{"formula": "AlN", "case": "(Y_Al + Hf_Al) complex, charge 0, spin 1/2, about C1 symmetry, nucleus: Al with 4 N at 1.86 to 1.90 Å, 3.14 Å from the atom with the most spin", "xc": "r2SCAN on HSE06 geometries", "e²qQ/h of ²⁷Al [MHz]": -3.48, "net spin within the atom's Voronoi cell [electrons]": 0.005}
{"formula": "α-Al2O3", "sg": "R-3c, #167", "case": "Mo_Al center, charge +1, spin 1, about C1 symmetry, nucleus: Al with 6 O at 1.85 to 1.97 Å, 3.28 Å from the atom with the most spin", "xc": "HSE06 hybrid DFT", "e²qQ/h of ²⁷Al [MHz]": 1.78, "EFG asymmetry parameter η": 0.07, "net spin within the atom's Voronoi cell [electrons]": 0.005, "PAW-sphere s spin population of the atom [electrons]": 0.002, "l = 1 component of the spin population in the atom's PAW sphere [electrons]": 0.003, "d contribution to the site's PAW-sphere spin magnetisation [electrons]": 0.001}